DFT results

[Fe(H2O)6]³⁺(aq) + C3H3N2⁻(aq) ⇌ [Fe(C3H4N2)(OH)(H2O)4]²⁺(aq) + H2O, ligand, in any protonation state: pyrazole | PBE0-D3(BJ)/SMD//B3LYP-D4 with 12 explicit outer waters (remark: the same calculation in ωB97M-V/SMD missed its lab check; the method's mean absolute error on like measurements is 2.2 log units) | log10 of the binding constant at 25 °C 13.2
otherwise H-covered Si(001)-2×1, band of the Ge-Si stretch of SiH3 bonded to Ge (one mode per cell) at the reacting site after the step SiH3CH3(g) → SiH3* + CH3* (at neighbouring atoms of two dimers in one row (bare Ge and bare Ge)), 2.4 nm² cell | DFT-PBEsol (remark: the product may have lower forms) | mean length of the stretching bonds 2.378 Å
H2O adsorbed on bare tetragonal W2N(001), of the β-Mo2N type, coverage 0.68 per nm², intact | r2SCAN+rVV10 (remark: the surface is metastable, as it has a lower form) | deformation energy of the surface 0.06 eV | deformation energy of the adsorbate 0.01 eV | interaction energy of the deformed adsorbate and surface -1.12 eV | nonlocal dispersion term of the adsorption energy -0.16 eV | zero-point energy change on adsorption 0.09 eV | highest harmonic wavenumber of the adsorbate 3737 cm-1
non-crystalline HfO2 with 6.7 surface OH groups per square nanometer, reaction [C4H9S]* + Hf(OtBu)4 → OtBu* + [C4H9S]Hf(OtBu)3 (Hf(OtBu)4 = tetrakis(tert-butoxo)hafnium) at a full inhibitor layer of butanethiol (bound by BuSH + OH* → C4H9S* + H2O; 3.3 per nm²), 1.19 nm² cell | optB88-vdW//r2SCAN+rVV10 (remark: not checked against measurements; one patch of a glass that a learned potential made) | reaction energy (from the separated reactants to the adsorbed products) -0.94 eV
Si-C hydrolysis step in acidic wet etching of low-k OSG (modeled by the Si(OH)2F-CH3 cluster) with aqueous H3O⁺, 3 further explicit waters, etchant at 1 mol/L, an alternative to the lowest path found, direct path with no adduct | ωB97M-V/C-PCM//B3LYP-D4 (remark: this method missed its lab check; probably too high, as the hydronium must stay beside the bond) | Gibbs energy barrier at 25 °C (largest rise from the reactants or any minimum reached first) 198.4 kJ/mol
α-quartz SiO2 [P3221], F on O's site next to F on O's site, charge -1, spin 1/2, about C1 symmetry, nucleus: O with 2 Si at 1.60 to 1.61 Å, 3.31 Å from the atom with the most spin | r2SCAN on HSE06 geometries (remark: this charge is never the stable one; in a test radical the isotropic part was over 25% off the all-electron value) | isotropic ¹⁷O hyperfine coupling a -27.9 MHz | axial ¹⁷O hyperfine coupling b (A∥ = a + 2b) -2.27 MHz
CoSi2 thermal ALD (Co(Me-amd)2/purge/SiH3Cl/purge) on the Si-terminated (111) surface of CoSi2, doses: 10 Pa for 2 s then 100 Pa for 10 s, with 5 s purges, Me-amd: N,N'-dimethylacetamidinate | a mean-field microkinetic model on optB88-vdW//rev-vdW-DF2 (worse than guessing on published processes) (remark: this model missed its lab check; growth from the precursor alone may be false; the precursor already loosens a ligand as it lands; the model has no sink for the precursor's carbon, so any that stays limits growth; some by-products' volatility is assumed; saturation is unsure, as dense layers rebuild the surface; unlimited, CVD-like growth from an endless supply of gas, with solid C favoured; the amount may depend on the film's assumed reach) | net Co growth per cycle (400 °C) 62 atoms/nm² | net Si growth per cycle (400 °C) 120 atoms/nm²
wurtzite gallium mononitride [P6_3mc, no. 186], pair made of a Ga-site vacancy and a F-on-N substitution (V_Ga–F_N), charge 0, spin 1/2, about C1 symmetry, nucleus: Ga with 4 N at 1.94 to 1.95 Å, 4.74 Å from the atom with the most spin | DD-PBE0 on HSE06 geometries (remark: rough, as it's sensitive to the k-mesh; the isotropic part lacks core polarization) | isotropic ⁶⁹Ga hyperfine coupling a 6.48 MHz | axial ⁶⁹Ga hyperfine coupling b (A∥ = a + 2b) 1.79 MHz
platinum [Fm-3m, no. 225], in shear on (110) along [001], other stresses relaxed | DFT-r2SCAN (remark: not checked against measurements; a lower, probably false magnetic state was set aside; sensitive to the electronic smearing; in r2SCAN an instability sets in before the peak) | engineering shear strain at the peak stress 14 %
Lu3Ge4 [Cmcm, no. 63], r2SCAN structure, axes a < b < c | r2SCAN with spin–orbit coupling | product ρλ of resistivity and mean free path (constant mean free path, along a) 22.3 ×10⁻¹⁶ Ω m² | product ρλ of resistivity and mean free path (constant mean free path, along b) 35.1 ×10⁻¹⁶ Ω m² | product ρλ of resistivity and mean free path (constant mean free path, along c) 26.3 ×10⁻¹⁶ Ω m² | product ρλ of resistivity and mean free path (constant mean free path, from the conductivity's mean over directions) 27.0 ×10⁻¹⁶ Ω m²
the gas-phase dissociative ionization e⁻ + InH3(OH2) → InH2(OH2) + H⁺ + 2 e⁻ | r2SCAN-D4//ωB97X-D3(BJ) (remark: not checked against measurements) | thermochemical threshold energy at 0 K 16.61 eV
Al-O bond breaking by H2SO4(aq) in Al2O3 modeled as an Al(OH)2(H2O)-OAl(OH)2(H2O) cluster, 3 further explicit waters, etchant at 1 mol/L, its parts already together, a path on which the metal first binds the new group | PBE0-D3(BJ)/SMD//B3LYP-D4 (remark: this method missed its lab check; the metal has fewer neighbors than in many solids, so may react far more easily than its film; the metal may hold too few waters; ωB97M-V's barriers on metals are below measured ones; forms with a further bridge, which can be much lower, were left out) | Gibbs energy barrier at 25 °C (largest rise from the reactants or any minimum reached first) 61.6 kJ/mol | log10 of the Eyring rate per bond in s⁻¹ (25 °C, 1 mol/L of preassociated etchant) 2.0
amorphous ZrO2, reaction Zr-O + H2 → Zr-H + H-O of one molecule with one Zr-O bond, at one 2.07 Å bond picked for a low transition state, with the attacked Zr bonded to 6 O, and the leaving O to 3 Zr at angles of 126° and 129° to the bond, at the transition state | r2SCAN+rVV10 (remark: a learned potential made the glass; other bonds change too; the attacked bond doesn't fully break; a higher saddle may lie on the way) | imaginary wavenumber with the rest of the glass held still 337 cm-1 | distance from the attacked Zr to the leaving O 2.23 Å | distance from the attacked Zr to the molecule's attacking H 2.24 Å | distance from the molecule's attacking H to the transferred H 1.00 Å | distance from the leaving O to the transferred H 1.21 Å
amorphous In-Zn mixed oxide with a molar In-to-Zn ratio of 1:1, H atom (neighbours Zn at 1.65 Å (which has 3 O), In at 1.94 Å (5 O); nearest O at 2.43 and 2.53 Å) at interstitial H (charge -1; as H on metal; nearest metals Zn at 1.6 Å, In at 1.9 Å, Zn at 2.4 Å, Zn at 2.7 Å and In at 2.8 Å) | DFT-r2SCAN (remark: such values missed their lab check, which had only other elements; a learned potential made the glass; usually not the lowest form at this charge) | quadrupole coupling C_Q of ²H 0.048 MHz | field-gradient asymmetry η 0.54
surface-bound SiH2F on silicon-terminated tetragonal WSi2(112) | optB88-vdW//rev-vdW-DF2 (remark: the same calculation in rev-vdW-DF2 missed its lab check; some starts fell apart, so it may be short-lived) | formation energy (against HF(g), SiH4(g) and H2(g)) -2.00 eV
amorphous In-Zn mixed oxide with a molar In-to-Zn ratio of 1:3, O atom (bonded to 2 In and 2 Zn at 2.00 to 2.16 Å), defect-free, quenched sample 1 | DFT-r2SCAN (remark: such values missed their lab check; a learned potential made the glass) | quadrupole coupling C_Q of ¹⁷O -1.24 MHz | field-gradient asymmetry η 0.84
fully strained In0.5Al0.5As on (001) In0.5Ga0.5As, In atom (bonded to 4 As at 2.62 Å; 8.1 Å into the In0.5Ga0.5As from the interface) in a stack | r2SCAN ΔSCF on HSE06 geometries (remark: atoms' shifts narrowly missed their lab check; one small model of the interface; the alloy is an ordered stand-in) | core-level In 3d binding-energy shift (relative to the mean line inside the In0.5Ga0.5As) 0.00 eV
2H-molybdenum(IV) selenide [P6_3/mmc, no. 194], As-on-Mo substitution (As_Mo) | DD-RSH-CAM (remark: this charge state isn't settled) | distance from the As atom to its nearest neighbour, Se (charge -2) 2.52 Å | displacement of the As atom from the lattice site (charge -2) 0.52 Å
one Au atom on free-standing pristine monolayer 1H-NbS2 | rev-vdW-DF2 (remark: the same calculation in r2SCAN+rVV10 missed its lab check) | binding energy (at its deepest site, against the free atom, positive if bound) 2.01 eV | energy relative to the free atom (at the transition state for passing through) 0.89 eV | energy relative to bulk Au (at its deepest site) 1.36 eV | energy relative to bulk Au (at the transition state for passing through) 4.26 eV
alpha-aluminum(III) oxide, C-on-O substitution (C_O), charge -2, C1 symmetry, local vibrational mode: the highest of 2 | RPBE at r2SCAN's lattice (remark: its lab check passed, but had no case like this) | harmonic wavenumber 1009 cm-1
monoclinic gallium sesquioxide, pair made of a Ga-site vacancy and a Si-on-Ga substitution (V_Ga–Si_Ga), charge -2, on the Ga site with 4 O at 1.84 to 1.87 Å, atom: O with 3 Ga at 1.89 to 1.94 Å, 2.0 Å from the defect | r2SCAN ΔSCF (remark: such values missed their lab check) | core-level O 1s binding-energy shift (relative to the same site in the perfect crystal) -1.95 eV | core-level O 1s binding-energy shift (relative to the mean over O's sites in the perfect crystal) -1.85 eV | initial-state part of the O 1s shift (relative to the same site in the perfect crystal) -2.04 eV | final-state (screening) part of the O 1s shift (relative to the same site in the perfect crystal) 0.09 eV
the reaction Ru(EtCp)2* → Ru(cyclo[C(CHCH3)CHCHCHCH])(EtCp)* + H* on Ru(0001) | RPBE//rev-vdW-DF2 (remark: the reactant is unbound in this method, so this means little) | activation barrier from the adsorbed reactant 0.70 eV
4H-SiC (space group P6₃mc) with 1.56% of the Si atoms replaced by Sn (7.6×10²⁰ cm⁻³), periodic array of neutral dopants, site beside 4 C (hexagonal), at the undoped r2SCAN lattice, site symmetry 3m, no spin-orbit coupling | HSE06 on r2SCAN geometries (remark: not checked against measurements) | calculated band gap of the undoped host 3.136 eV
gas-phase dissociative electron attachment e⁻ + GeH(NMe2)2 → GeH(NMe2) + NMe2⁻ | B2GP-PLYP-D3(BJ)//ωB97X-D3(BJ) (remark: not checked against measurements) | thermochemical threshold energy at 0 K 0.83 eV
MoSi2 [I4/mmm], C11b structure, in tension along [110], other stresses relaxed | DFT-r2SCAN (remark: past the first instability in r2SCAN) | stiffness of the softest long-wavelength acoustic wave (at 12.5% tensile strain) 94.8 GPa | stiffness of the softest long-wavelength acoustic wave (at 15% tensile strain) -3.3 GPa | stiffness of the softest long-wavelength acoustic wave (at 17.5% tensile strain) 12.3 GPa
unsupported (111) nanosheet comprising 2 cationic layers of orthorhombic Pca21-Hf0.5Zr0.5O2, polar axis c, Hf and Zr in alternate planes, 1×2 cell, with 1 × (O²⁻ added on the positive face and O²⁻ taken off on the negative face) per 91 Å² cell | r2SCAN+rVV10 (remark: not checked against measurements; it may have no barrier to the lower form; only metastable) | polar displacement in the film's middle as a share of the bulk's (along the bulk's direction) 95 % | polar displacement of the cations relative to the anions in the film's middle (in-plane magnitude) 0.228 Å | polar displacement of the cations relative to the anions in the film's middle (toward the positive face) 0.152 Å
reaction AlCpI2* → AlCpI* + I* on Al/Sc-terminated Al3Sc(111) | harmonic transition-state theory on RPBE//rev-vdW-DF2 | log10 of the forward rate constant in s⁻¹ (200 °C) 11.3 | log10 of the forward rate constant in s⁻¹ (300 °C) 11.5 | log10 of the forward rate constant in s⁻¹ (400 °C) 11.6 | log10 of the backward rate constant in s⁻¹ (300 °C, per site at unit coverages) 8.7 | log10 of the reaction probability per collision from the gas (300 °C) 0.0
splitting of surface-bound HF into adsorbed fluorine and hydrogen atoms on Mo(110) | rev-vdW-DF2 | F-H distance in the transition state (breaking bond) 1.16 Å | magnitude of the transition state's imaginary frequency (rigid slab) 936 cm-1 | net Bader charge on the adsorbate in the transition state -0.46 e | zero-point correction to the forward barrier -0.12 eV
amorphous In-Ga-Zn-O (In:Ga:Zn = 2:2:1), Ga atom (bonded to 5 O; 3.82 Å from the defect) at interstitial H (charge -1; as a hydroxyl; nearest metals Zn at 2.3 Å, Ga at 2.4 Å, Ga at 2.4 Å, In at 2.8 Å and In at 2.9 Å) | LAK on r2SCAN geometries (remark: such values missed their lab check; a learned potential made the glass; it may ionize in a larger cell; metals trap two of the electrons, and in HSE06 such forms are almost never as stable as charge +1; the sign means little, as η is near 1) | quadrupole coupling C_Q of ⁷¹Ga -6.7 MHz
wurtzite AlN with In on 16.7% of the cation sites, stress-free, one quasi-random Al40In8N48 cell, single domain | DFT (LDA) (remark: the same calculation in r2SCAN+rVV10 missed its lab check) | piezoelectric constant d33 5.7 pm/V | piezoelectric constant d31 -2.6 pm/V | piezoelectric constant d15 -4.0 pm/V | piezoelectric constant d33,f of a clamped film (along c) 4.10 pm/V
a-InGaZnO4 obtained at a quenching rate of 270 K ps⁻¹, O atom (bonded to 2 In and 2 Zn; 2.71 Å from the defect) at interstitial H (charge -1; as H on metal; nearest metals Zn at 1.6 Å, Zn at 2.0 Å, In at 2.7 Å, Ga at 2.8 Å and Zn at 3.1 Å) | HSE06 on r2SCAN geometries (remark: such values missed their lab check; a learned potential made the glass; usually not the lowest form at this charge; includes a lasting rearrangement of the glass) | quadrupole coupling C_Q of ¹⁷O -3.94 MHz
antiperovskite Sc3TlC, r2SCAN structure | LAK + Boltzmann transport with a constant mean free path (remark: not checked against measurements; its Fermi surface is small, so slight doping could change this greatly) | transverse orbital magnetoresistance Δρ/ρ (averaged over three axes, with field times mean free path at 100 T nm) 6.1 % | transverse orbital magnetoresistance Δρ/ρ (averaged over three axes, with field times mean free path at 1000 T nm) 220 % | longitudinal orbital magnetoresistance Δρ/ρ (averaged over three axes, with field times mean free path at 100 T nm) 1.6 % | longitudinal orbital magnetoresistance Δρ/ρ (averaged over three axes, with field times mean free path at 1000 T nm) 13 %